Q: What does ωB97M-V//ωB97X-D3(BJ) give for gaseous CrI2⁺ (rearranged, cation of: chromium diiodide)?
A: The spin degeneracy of the electronic ground state is 6.

Task: estimate the RPBE result for Si substituting for Ni at the Σ9 (221)[1-10] symmetric tilt grain boundary in CsCl-type NiAl (one solute atom per 0.74 nm²) (remark: not checked against measurements).
Answer: lowest segregation energy, referenced to a substitutional site in bulk NiAl (negative values favour segregation) -1.54 eV

Q: What does r2SCAN+rVV10 give for H2O adsorbed on a full inhibitor layer of bis(dimethylamino)dimethylsilane (bound by SiMe2(NMe2)2 → SiC4H12N* + C2H6N*; 1.3 per nm²) on W (110), bare (supercell area of 1.48 nm²) (remark: this method missed its lab check on layers' densities and losses)?
A: The molecular adsorption energy (negative if bound) is -0.36 eV.

Task: estimate the BEEF-vdW on rescaled rev-vdW-DF2 geometries result for subsurface interstitial O under the Si-terminated MnP-type RhSi(011) surface (axes b < a < c, 1.3 O atoms/nm², most stable site up to 2.15 Å deep) (remark: the same calculation in rev-vdW-DF2 missed its lab check on pure metals).
Answer: O incorporation energy referenced to gaseous H2O minus H2 (negative means exothermic) 2.07 eV and ΔE relative to on-surface O 1.92 eV

Task: estimate the HSE result for the N_O defect in a-In-Zn-O (In/Zn = 1/3) (on O site, pre-defect bond distances 2.02 Å to Zn and 2.11/2.11/2.45 Å to In, EC − EF = 0, w.r.t. ½N2 and ½O2) (remark: a learned potential made the glass; not checked against measurements, and a related check on crystals missed; one site in one model).
Answer: E_f (q = +1) 5.21 eV and E_f (q = -1) 4.18 eV

Q: What does HISS + transition-state theory with r2SCAN prefactors give for V_O in low-density a-InGaZnO4 (5.24 g/cm³) (structure 2, 168 atoms per cell) (remark: a learned potential made the glass; not checked against measurements)?
A: The Ea from an Arrhenius fit of the defect diffusivity over 100–400 °C, charge state +2 is 1.57 eV and the Arrhenius pre-exponential of the diffusivity as log10(D0 in cm²/s), q = +2, T = 100–400 °C is -2.1.

Q: What does scalar-relativistic r2SCAN give for an isolated neutral Ne–In atom pair (lowest state found, positive when the dipole vector (− to +) points toward In)?
A: The dipole moment with the atoms 0.2 Å apart is -1.81 D, the dipole moment with the atoms 0.25 Å apart is -2.44 D, the dipole moment with the atoms 0.3 Å apart is -2.99 D, the dipole moment with the atoms 0.35 Å apart is -3.74 D, the dipole moment with the atoms 0.4 Å apart is 0.30 D and the dipole moment with the atoms 0.45 Å apart is 1.11 D.

Task: estimate the rev-vdW-DF2 result for the reaction (CH3)2NNH2* → N(CH3)2* + NH2* on Ir(111) precovered with 9.7 F per nm² (1.03 nm² cell) (remark: this method missed its lab check on clean surfaces' barriers; the barrier may be too low, as DFT didn't follow the whole path).
Answer: activation energy (Ea) relative to the adsorbed reactant state 0.83 eV, Ea,rev (from separately adsorbed products) 1.25 eV and change in transition-state energy from the clean surface, with both energies relative to the gas -1.34 eV